| compound | space group | case | theory | remark | result |
|---|---|---|---|---|---|
| orthorhombic ZnRhSr | Imma, #74 | - | HISS+SOC | - | calculated energy gap 0.00 eV |
| rhombohedral Ga<sub>2</sub>Au<sub>2</sub>Se<sub>3</sub>Te | R3m, #160 | - | r2SCAN+D3(BJ) | - | E<sub>f</sub> -0.10 eV per atom |
| tetragonal InTa<sub>3</sub> | P4/mmm, #123 | +2.4% axial strain in the [001] direction | r2SCAN | - | resistivity–mean free path product in the basal plane 12.83 10⁻¹⁶ Ω m²; c-axis resistivity scaling figure of merit (ρ<sub>0λ</sub>) 35.50 10⁻¹⁶ Ω m²; strain energy per atom 4.578 meV/atom; stress along the uniaxial loading direction (positive for tension) 3.297 GPa |
| BaSr3Pd | Pm-3m | - | AM05 | doubtful | DOS within ~0.2 eV of E<sub>F</sub> 0.524 states/eV per atom |
| rhombohedral IrMo<sub>3</sub>Zr<sub>2</sub> | R-3m, #166 | - | PBEsol | - | E<sub>f</sub> -0.33 eV per atom |
| orthorhombic CuPtMo<sub>2</sub> | Pmm2, #25 | - | HSE06 | - | volume per atom 14.3 Å^3/atom |
| alpha-Ti | P63/mmc | -0.5% uniaxial strain along [11-20] | r2SCAN | - | minimum optical phonon frequency ω<sub>min</sub> at the Γ point (imaginary modes negative) 146.1 cm-1 |
| PbGe2Br6 | C2/m | - | LDA | doubtful: it relaxed to a cell whose proportions differ from the given one's by over 8% | compression modulus 12 GPa |
| tetragonal ZnFe<sub>2</sub>Y<sub>3</sub> | P4/mmm, #123 | - | HSE06 | doubtful; without LO-TO splitting | maximum zone-center phonon frequency (no LO-TO splitting) 179 cm-1 |
| orthorhombic Cd<sub>2</sub>SrO<sub>3</sub> | Cmmm, #65 | with the lattice vectors of SrCu<sub>2</sub>O<sub>3</sub> | r2SCAN | - | ⟨d<sub>NN</sub>⟩ 2.061 Å; average of the 4 shortest interatomic distances from the Cd site 2.019 Å |
| Ge2Si | I41/amd | -1% biaxial strain in the (110) plane | HSE06 | - | calculated energy gap 0.95 eV |
| Zn4SeTe3 | R3m | - | HSE06 | - | E<sub>f</sub> -0.66 eV per atom |
| rhombohedral Al<sub>2</sub>Sc<sub>5</sub>N<sub>7</sub> | R-3m, #166 | biaxially strained by +0.5% in the (0001) plane | HISS | - | calculated energy gap 1.90 eV |
| cubic AlNiRuMo | F-43m, #216 | - | PBEsol | - | volume per atom 13.3 Å^3/atom |
| Al2P | P-3m1 | - | LDA | - | DOS within ~0.2 eV of E<sub>F</sub> 0.382 states/eV per atom |
| rhombohedral AgFeSr<sub>2</sub>O<sub>6</sub> | R-3, #148 | - | MACE-MPA-0 (machine-learned potential) | - | volume per atom 13.0 Å^3/atom |